DFT results

gas-phase ligand exchange between RuCl₂(CO)₃ and Zn(C₂H₅)₂ to form Ru(C₂H₅)Cl(CO)₃ and Zn(C₂H₅)Cl; ωB97X-D3(BJ); length of the new ruthenium–carbon bond in the first reaction product: 2.09 angstrom; Mayer bond order of the new Ru-C bond in the first product: 0.81; first product's Hirshfeld charge on ruthenium: 0.32 e; interatomic distance R(Zn-Cl) of the newly created bond in the second product: 2.11 angstrom; Mayer's bond order for the new zinc-chlorine bond in the second-listed product: 1.02; partial atomic charge of zinc in the second product (Hirshfeld method): 0.50 e